Task: estimate the OFR2 result for Sb substituting for P in Be2GeSiP4 (I-4) (1 in 16) (remark: doubtful: it includes the strain energy of another functional's geometry).
Answer: substitution energy E_sub 1.36 eV

Task: estimate the BEEF-vdW result for Al on the Zn site (Al_{Zn}) (site 1 of 3) in ordered Mg₁.₅Zn₁.₅La (R3m) (substitution level 1/12) (remark: doubtful: it includes the strain energy of another functional's geometry).
Answer: substitution energy E_sub 0.24 eV

Q: What does MACE-MPA-0 (machine-learned potential) give for Ga substituting for Al (site 2 of 3) in InAl3B2As6 (P1) (1 in 6)?
A: The substitution energy E_sub is 0.23 eV.

Q: What does MACE-MPA-0 (machine-learned potential) give for N on the O site (N_{O}) (site 2 of 4) in InCuGa₂O₄ (P1̄) (substitution level 1/16)?
A: The substitution energy E_sub is 3.23 eV.

Q: What does PBEsol give for Ba on the Nb site (Ba_{Nb}) in hexagonal niobium diboride (substitution level 1/8)?
A: The substitution energy E_sub is 7.24 eV.

Q: What does vdW-DF2 give for Te on the P site (Te_{P}) (4-fold site) in BaCu₂P₂ (Cmme) (substitution level 1/12) (remark: doubtful: it includes the strain energy of another functional's geometry)?
A: The substitution energy E_sub is 0.28 eV.

Q: What does PET-OMat-S (machine-learned potential) give for Sb on the P site (Sb_{P}) (next to 1 Al and 3 Ga) in Ga₆AlP₂As₅ (Cm) (substitution level 1/6)?
A: The substitution energy E_sub is 0.85 eV.

Q: What does r2SCAN give for Bi substituting for Pd in MoSi2-type Ti2Pd (I4/mmm) (1 in 9) (remark: doubtful)?
A: The substitution energy E_sub is 1.72 eV.

Task: estimate the r2SCAN result for Cu substituting for Pd in CsPdF6 (R-3m) (1 in 8).
Answer: substitution energy E_sub 0.55 eV

Task: estimate the r2SCAN+D3(BJ)-ATM+SOC result for Ti on the Sn site (Ti_{Sn}) in chalcopyrite cadmium tin phosphide (substitution level 1/8) (remark: doubtful: it includes the strain energy of another functional's geometry).
Answer: substitution energy E_sub -0.92 eV

Task: estimate the HSE06 result for In on the Y site (In_{Y}) in YZrN₂ (P4/mmm) (substitution level 1/8).
Answer: substitution energy E_sub 4.69 eV

Q: What does HSE06 give for Nb substituting for Ga in TlSe-type InGaTe2 (I4/mcm) (1 in 8)?
A: The substitution energy E_sub is 1.13 eV.

Task: estimate the r2SCAN result for Na on the Zr site (Na_{Zr}) in ordered Hf₀.₅Zr₀.₅Zn (P4/mmm) (substitution level 1/8) (remark: doubtful).
Answer: substitution energy E_sub 1.72 eV

Task: estimate the rev-vdW-DF2 result for Ti substituting for Sn in 1T-SnSe2 (P-3m1) (1 in 9).
Answer: substitution energy E_sub -1.75 eV

Q: What does PET-MAD-S 1.6 (machine-learned potential) give for Sr on the Rb site (Sr_{Rb}) (site 1 of 3) in Rb₃KAu₂Sb₂ (Pm) (substitution level 1/12)?
A: The substitution energy E_sub is -0.44 eV.

Task: estimate the SOGGA result for Mg on the In site (Mg_{In}) in CuIn₂Bi₂ (C2/c) (substitution level 1/12) (remark: doubtful: it includes the strain energy of another functional's geometry).
Answer: substitution energy E_sub -0.21 eV